bixbyite indium sesquioxide [Ia-3], complex of a Ge substitutional on In and a Mg substitutional on In (GeIn–MgIn), charge +1, spin 1/2, on the In site with 6 O at a mean 2.18 Å and the In site with 6 O at a mean 2.19 Å, about C1 symmetry, nucleus: In with 5 O at 2.09 to 2.19 Å, 2.6 Å from the atom with the most spin | DD-PBE0 on HSE06 geometries (remark: a lower, rearranged state exists) | ¹¹⁵In nuclear quadrupole coupling constant: -137 MHz | ∫(ρ↑ − ρ↓) dV over the atom's Voronoi cell: -0.003 electrons
monoclinic hafnium dioxide [P2_1/c], complex of an In substitutional on Hf and a Si substitutional on Hf (InHf–SiHf), charge 0, spin 1/2, about C1 symmetry, nucleus: In with 6 O at 2.09 to 2.32 Å, part of the defect, 2.95 Å from the atom with the most spin | PBEsol on HSE06 geometries (remark: a lower, rearranged state exists) | ¹¹⁵In nuclear quadrupole coupling constant: 263 MHz | ∫(ρ↑ − ρ↓) dV over the atom's Voronoi cell: 0.003 electrons
IGZO [P2/m], oxygen divacancy (VO–VO), Ga and Zn ordered in rows, charge +1, spin 1/2, on the O site with 3 In and 1 Zn at a mean 2.12 Å and the O site with 3 In and 1 Zn at a mean 2.12 Å, about C2h symmetry, nucleus: In with 5 O at 2.12 to 2.20 Å, with the most spin, mean of 2 alike | r2SCAN on HSE06 geometries (remark: this charge is never the stable one) | ¹¹⁵In nuclear quadrupole coupling constant: 146 MHz | ∫(ρ↑ − ρ↓) dV over the atom's Voronoi cell: 0.131 electrons